{"compound": "the aqueous cleavage of the Si-N bond of Si(NH2)3-N(SiH3)2 (a cluster model of silicon nitride) by H2O2 (keeping its O-O bond)", "system": "3 further explicit waters, etchant at 1 mol/L, associative path", "method": "ωB97M-V/SMD//B3LYP-D4", "remark": "this method missed its lab check", "ΔE(IM3, adduct) relative to separated reactants [kJ/mol]": -96.6, "electronic energy of the exit-channel complex relative to the separated-reactant asymptote [kJ/mol]": -90.1}
{"compound": "reaction SiF3-OTi(OH)3 + HF2⁻ (aqueous Si–O cleavage, Ti silicate cluster model)", "system": "extra explicit waters: 3, etchant: 1 M, mechanism: associative", "method": "ωB97M-V/SMD//B3LYP-D4", "remark": "this method missed its lab check; includes the metal's uptake of water; the metal may hold too few waters; forms with a further bridge, which can be much lower, were left out", "ΔE(IM3, adduct) relative to separated reactants [kJ/mol]": -160.0, "TS4 electronic energy relative to infinitely separated reactants (Si-O bond scission) [kJ/mol]": -91.8, "electronic energy of the exit-channel complex relative to the separated-reactant asymptote [kJ/mol]": -137.6}
{"compound": "the aqueous cleavage of the Hf-N bond of Hf(OH)3-NHHf(OH)3 (a cluster model of the oxidised surface of a nitride of Hf) by H2O2 (keeping its O-O bond)", "system": "3 further explicit waters, etchant at 1 mol/L, a path on which the metal first binds the new group", "method": "ωB97M-V/SMD//B3LYP-D4", "remark": "this method missed its lab check; includes the metal's uptake of water; the metal may hold too few waters; forms with a further bridge, which can be much lower, were left out", "electronic energy of INT3 with respect to the isolated reactants, target bond still intact and a new group other than water coordinated to the metal [kJ/mol]": -262.4, "TS4 electronic energy relative to infinitely separated reactants (Hf-N bond scission) [kJ/mol]": -192.1}
{"compound": "aqueous-phase Ge-O bond scission by HCl in the SiGe oxide model cluster Ge(OH)F2-OSiH3", "system": "with 3 extra water molecules treated explicitly, 1 mol L⁻¹ preassembled etchant, via an associative pathway", "method": "ωB97M-V/SMD//B3LYP-D4", "remark": "this method missed its lab check", "ΔE(IM3, adduct) relative to separated reactants [kJ/mol]": -71.6, "TS4 electronic energy relative to infinitely separated reactants (Ge-O bond scission) [kJ/mol]": -48.2, "electronic energy of the exit-channel complex relative to the separated-reactant asymptote [kJ/mol]": -66.1}